Calculated properties

aqueous SiF₃-N(CH₃)SiH₃ + HF reaction (Si–N cleavage, SiCN cluster model), 3 additional explicit H₂O, etchant at 1 mol L⁻¹, associative reaction path by DLPNO-CCSD(T)/CBS//B3LYP-D4 plus ωB97M-V/SMD solvation (remark: this method missed its lab check; the change with temperature is unreliable; ωB97M-V's Si-N barriers are far below those from measured etch rates) -> log10 k (Eyring, per bond, k in s⁻¹, 80 °C, 1 M etchant) 5.0
4H-SiC, Cr_C, 4H polytype, quasi-cubic C site, neutral charge state with 2 unpaired electrons, Cr relaxed off-site into an interstitial–vacancy-like pair, defect concentration 1 × 10²⁰ cm⁻³, directionally averaged by PBEsol (partly with r2SCAN force constants) + T-matrix and Boltzmann transport (remark: the same calculation in r2SCAN missed its lab check; leaves out scattering by the defect's spin or reorientation; from a small supercell, whose images affect the defect strongly) -> LTC at room temperature with the defect modelled solely by its mass difference ΔM 241 W/(m K), κ_lat at room temperature with the defect modeled as a pure force-constant perturbation 175 W/(m K)
SiO₂/Si(001) interface, Si atom (bonded to 3 O at 1.58 to 1.59 Å and 1 F at 1.68 Å; bonded to the added F; 1.4 Å into the amorphous SiO2 from the interface) at a regular Si-Si bond with added F (charge +1; 0.2 Å into the amorphous SiO2 from the interface) in a stack by HSE06 (remark: one small model of the interface) -> silicon partial atomic charge (IAO scheme, ground state) 1.88 e
the gas-phase insertion SiH(CH3)3 + GeH2 → CH3Si(CH3)2GeH3 by ωB97X-D3(BJ) -> net atomic charge of Si in the product from Hirshfeld population analysis 0.30 e, net atomic charge of Ge in the product from Hirshfeld population analysis 0.14 e
solution-phase oxidation of the Ge-Ge linkage of Ge(GeH₃)₂(OH)-GeH₃ (a molecular cluster representing germanium) by H₂O₂ together with HCl in water, 1 mol dm⁻³ preassociated etchant, 3 further water molecules treated explicitly, oxidation in one elementary step by PBE0-D3(BJ)/SMD//B3LYP-D4 (remark: this method missed its lab check) -> Gibbs energy change ΔG for forming the prereaction complex from the separated reactants at 25 °C -1.5 kJ mol⁻¹, TS free energy vs. isolated reactants (2 new Ge-O bonds, Ge-Ge and O-O cleaved) at 25 °C 127.3 kJ mol⁻¹, product-complex free energy at 25 °C, referenced to the free reactants -351.4 kJ mol⁻¹
polar orthorhombic (Pca21) HfO₂ with La on 6.25% of the cation sites and compensating vacancies on 1.56% of the O sites, (111) layer, -2% biaxial strain, one quasi-random Hf₃₀La₂O₆₃ structure, lowest polarization-inversion path found with no constraint on the path, 32 formula units by r2SCAN (remark: not checked against measurements) -> ferroelectric switching energy barrier 53.1 meV per formula unit
the reaction HI* → H* + I* on Al/Cu-terminated η2-CuAl(001) (axes b < c < a) by harmonic transition-state theory on rev-vdW-DF2 (remark: this method missed its lab check on barriers; the saddle is mainly another motion than the bond's breaking) -> log10 of the forward rate coefficient in s⁻¹ at 200 °C 11.9, log10 of the forward rate coefficient in s⁻¹ at 300 °C 12.0, log10 of the forward rate coefficient in s⁻¹ at 400 °C 12.1, common logarithm of the rate constant of the back reaction in s⁻¹ per site, at 300 °C and unit coverages -2.6, log10 of the reactive sticking coefficient at 300 °C -0.1
the reactant complex of the gas-phase protolysis Nb(NH2)2F3 + NH3 → Nb(NH2)3F2 + HF, singlet by PW6B95-D3(BJ)//ωB97X-D3(BJ) (remark: not checked against measurements) -> enthalpy at 298 K with respect to the infinitely separated reactants -76.4 kJ mol⁻¹
the reaction CHCHCHCC* + O* → CCHCHCC* + OH* on Ir(100) by optB88-vdW//rev-vdW-DF2 (remark: not checked against measurements) -> ΔE of reaction with adsorbates at infinite separation 0.22 eV
ferroelectric Pca2_1 Hf₀.₅Zr₀.₅O₂(001) film sandwiched between Au(110) electrodes under short-circuit conditions, ferroelectric: ordered alloy, 8 cation layers, single domain, electrodes: FCC Au strained to the ferroelectric, interfaces: abrupt, polarization reference: cubic fluorite by PBEsol on r2SCAN+rVV10 geometries (remark: the same calculation in r2SCAN+rVV10 missed its lab check; the electrode is strained by up to 6.0%; an electrode reconstructed; includes any change in the interface's bonding) -> change in electron Schottky barrier height on polarization reversal (P away from minus toward the electrode) -0.07 eV
the reaction CH2C(O)CHCHCHC* + O* → CH2C(O)CCHCHC* + OH* on Pt(111) by optB88-vdW//rev-vdW-DF2 (remark: not checked against measurements) -> ΔE of reaction with adsorbates at infinite separation 0.18 eV
a free-standing (001) film of 6 cation layers cut from θ (C2/m) Al2O3, indexed on a 11.8 × 2.9 × 5.6 Å cell, bare by HSE06 on r2SCAN+rVV10 geometries (remark: not checked against measurements) -> surface formation energy (mean of both faces) 1.9 J m-2, energy relative to bulk α-corundum (R3̄c) 381.7 meV per cation
AlN, V_N–S_N, charge -2, atom: S with 4 Al at 2.20 to 2.34 Å, part of the defect by HSE06 ΔSCF on r2SCAN geometries (remark: such values missed their lab check, which had only other elements) -> ΔEB(S 2p) relative to S_N (q = +1) -1.78 eV
H₂ on Mo(321) with 10.8 preadsorbed O atoms per nm², A = 1.11 nm² by optB88-vdW//rev-vdW-DF2 (remark: the same calculation in rev-vdW-DF2 missed its lab check on clean surfaces) -> ΔE_ads (negative for stable adsorption) -0.54 eV
intermediate of the gas-phase reaction Ru(C2H5)Cp(CO)2 + SiH3OH → Ru(OSiH3)Cp(CO)2 + C2H6, singlet, in which the incoming O or N is bound to a CO's carbon; second reactant: a molecular model of a lone silanol, in its smallest model; surface modeled: silica by ωB97X-D3(BJ) -> distance between the H and C atoms that become bonded in the reaction 1.15 Å, Mayer bond order of the H–C bond formed in the reaction 0.78
outdiffusion of hydrogen at the Mo₃Si(110) surface with Si termination, most weakly bound H of a 10.3 atoms/nm² adlayer (7 per cell), others left on the surface, from its most stable site ≤2.15 Å deep to the most stable surface site, no tunneling by r2SCAN+rVV10 + harmonic transition-state theory on rescaled rev-vdW-DF2 geometries and vibrations (remark: not checked against measurements; a lower route may have been missed) -> decimal logarithm of the rate constant k in reciprocal seconds at 200 °C 9.2, decimal logarithm of the rate constant k in reciprocal seconds at 300 °C 9.9, decimal logarithm of the rate constant k in reciprocal seconds at 400 °C 10.4